Calculated properties

two-atom system of uncharged Pt and Au in free space, lowest electronic state found, relative to the separate atoms; scalar-relativistic PBE0 (remark: not checked against measurements); energy relative to the separated atoms at R = 1 Å 344.1 eV; energy relative to the separated atoms at R = 1.1 Å 216.9 eV
two-atom system of uncharged O and Na in free space, lowest electronic state found, relative to the separate atoms; scalar-relativistic r2SCAN (remark: not checked against measurements); energy relative to the separated atoms at R = 0.7 Å 76.08 eV; energy relative to the separated atoms at R = 0.8 Å 46.97 eV; energy relative to the separated atoms at R = 0.9 Å 30.78 eV; energy relative to the separated atoms at R = 1 Å 21.06 eV; energy relative to the separated atoms at R = 1.1 Å 14.11 eV; energy relative to the separated atoms at R = 1.2 Å 8.305 eV
two-atom system of uncharged Rb and Sb in free space, lowest electronic state found, relative to the separate atoms; scalar-relativistic r2SCAN (remark: not checked against measurements); energy relative to the separated atoms at R = 2.2 Å 3.003 eV; energy relative to the separated atoms at R = 2.4 Å 1.405 eV; energy relative to the separated atoms at R = 2.6 Å 0.155 eV; energy relative to the separated atoms at R = 2.8 Å -0.512 eV; energy relative to the separated atoms at R = 3 Å -0.898 eV
two-atom system of uncharged O and Y in free space, lowest electronic state found, relative to the separate atoms; scalar-relativistic LDA (remark: not checked against measurements); energy relative to the separated atoms at R = 1 Å 36.31 eV; energy relative to the separated atoms at R = 1.1 Å 17.96 eV; energy relative to the separated atoms at R = 1.2 Å 6.952 eV; energy relative to the separated atoms at R = 1.3 Å 0.116 eV; energy relative to the separated atoms at R = 1.4 Å -4.174 eV; energy relative to the separated atoms at R = 1.5 Å -6.784 eV
an isolated pair of neutral Ca and Rh atoms, lowest electronic state found, relative to the separate atoms; scalar-relativistic MP2 (remark: not checked against measurements); energy relative to the separated atoms at R = 0.3 Å 6276.4 eV; energy relative to the separated atoms at R = 0.35 Å 4250.1 eV; energy relative to the separated atoms at R = 0.4 Å 2957.9 eV; energy relative to the separated atoms at R = 0.45 Å 2129.6 eV; energy relative to the separated atoms at R = 0.5 Å 1572.2 eV; energy relative to the separated atoms at R = 0.6 Å 905.9 eV
an isolated pair of neutral Ne and Kr atoms, lowest electronic state found, relative to the separate atoms; scalar-relativistic ωB97M-V (remark: the same calculation in r2SCAN missed its lab check on noble gases' repulsion below 80 eV); energy relative to the separated atoms at R = 0.15 Å 11870.5 eV; energy relative to the separated atoms at R = 0.2 Å 6945.8 eV; energy relative to the separated atoms at R = 0.25 Å 4404.5 eV; energy relative to the separated atoms at R = 0.3 Å 2895.6 eV; energy relative to the separated atoms at R = 0.35 Å 1971.4 eV; energy relative to the separated atoms at R = 0.4 Å 1388.5 eV
an isolated pair of neutral Ga and W atoms, lowest electronic state found, relative to the separate atoms; scalar-relativistic ωB97M-V (remark: not checked against measurements; lacks spin-orbit coupling, which matters here); energy relative to the separated atoms at R = 1 Å 170.5 eV; energy relative to the separated atoms at R = 1.1 Å 107.8 eV; energy relative to the separated atoms at R = 1.2 Å 68.86 eV; energy relative to the separated atoms at R = 1.3 Å 44.22 eV; energy relative to the separated atoms at R = 1.4 Å 28.52 eV; energy relative to the separated atoms at R = 1.5 Å 18.36 eV
two-atom system of uncharged Fe and Cd in free space, lowest electronic state found, relative to the separate atoms; scalar-relativistic LDA (remark: not checked against measurements); energy relative to the separated atoms at R = 1.3 Å 38.29 eV; energy relative to the separated atoms at R = 1.4 Å 25.14 eV; energy relative to the separated atoms at R = 1.5 Å 16.16 eV; energy relative to the separated atoms at R = 1.6 Å 10.34 eV; energy relative to the separated atoms at R = 1.8 Å 3.825 eV; energy relative to the separated atoms at R = 2 Å 0.890 eV